transition-state theory on r2SCAN+rVV10 gives the reaction O-H* + Y(MeCp)3 → O-Y(MeCp)2* + MeCpH (Y(MeCp)3 = tris(methylcyclopentadienyl)yttrium) at a full inhibitor layer of (dimethylamino)trimethylsilane (bound by SiMe3(NMe2) + H* → SiC3H9* + C2H7N; 2.5 per nm²), less one molecule per cell, on amorphous HfO2 with 6.7 OH per nm² (1.19 nm² cell, gas at 10 Pa) (remark: not checked against measurements; one patch of a glass that a learned potential made; with estimated vibrations) a log10 of the net rate per site in s⁻¹ at 150 °C, ignoring competing reactions of -6.3, a log10 of the net rate per site in s⁻¹ at 250 °C, ignoring competing reactions of -5.8 and a log10 of the net rate per site in s⁻¹ at 350 °C, ignoring competing reactions of -5.5.
rev-vdW-DF2//r2SCAN+rVV10 gives the reaction CoCp(CO)2 → C7H4CoO2* + H* (by C-H scission; CoCp(CO)2 = dicarbonyl(cyclopentadienyl)cobalt) on bare Cu(111) (0.88 nm² cell) (remark: not checked against measurements) an adsorbed-product state energy with respect to the isolated reactants of -0.55 eV.
rev-vdW-DF2//r2SCAN+rVV10 predicts that bis(cyclopentadienyl)dimethylhafnium adsorbed on a full inhibitor layer of butanal (bound by butanal → C4H7O* + ½ H2; 3.8 per nm²) on bare Ru(0001) (1.57 nm² cell) (remark: not checked against measurements) has a molecular E_ads, negative for exothermic adsorption of -0.61 eV.
rev-vdW-DF2//r2SCAN+rVV10 predicts that the reaction [C6H6N]* + MoCp2H2 → H* + [C6H6N]MoH(C5H5)2* (MoCp2H2 = bis(cyclopentadienyl)dihydridomolybdenum) at a full inhibitor layer of aniline (bound by aniline → C6H6N* + ½ H2; 2.7 per nm²) on clean W(110) (1.48 nm² cell) (remark: not checked against measurements) has an adsorbed-product state energy with respect to the isolated reactants of -0.22 eV.
RPBE//r2SCAN+rVV10 predicts that the reaction C4H11O3Si* + H2 → Si(nBu)(OH)3 + H* at a full inhibitor layer of butyltrihydroxysilane (bound by Si(nBu)(OH)3 → SiC4H11O3* + ½ H2; 5.6 per nm²) on pristine TiN(100) (1.78 nm² cell) (remark: r2SCAN+rVV10 missed its lab check on layers' densities and losses) has an adsorbed-product state energy with respect to the isolated reactants of 2.67 eV, a ΔEr for non-interacting reactants going to non-interacting products of -0.72 eV and a by-product desorption energy of -3.39 eV.
transition-state theory on HSE06-D3(BJ)//r2SCAN+rVV10 gives the reaction O-H* + SiH2I2 → O-SiHI2* + H2 at a full inhibitor layer of (dimethylamino)trimethylsilane (bound by SiMe3(NMe2) + H* → SiC3H9* + C2H7N; 2.8 per nm²), less one molecule per cell, on amorphous SiO2 with 4.1 OH per nm² (1.45 nm² cell, gas at 10 Pa) (remark: not checked against measurements; a higher saddle may lie on the way; an unconfirmed saddle; one patch of a glass that a learned potential made; the slab has a lower form; with estimated vibrations) a log10 of the net rate per site in s⁻¹ at 250 °C, ignoring competing reactions of -12.8, a log10 of the net rate per site in s⁻¹ at 400 °C, ignoring competing reactions of -10.2 and a log10 of the net rate per site in s⁻¹ at 550 °C, ignoring competing reactions of -8.5.
r2SCAN+rVV10 predicts that the reaction Ru(EtCp)(dmpd) → Ru(EtCp)* + dmpd* (Ru(EtCp)(dmpd) = (2,4-dimethylpentadienyl)(ethylcyclopentadienyl)ruthenium) on bare TaN(100), cubic phase, distorted (1.54 nm² cell) (remark: this method missed its lab check on barriers; a higher saddle may lie on the way; a structure isn't fully relaxed; an unconfirmed saddle; the ideal slab's distortion is peculiar to this cell) has an apparent activation energy relative to the separated reactants of -1.54 eV.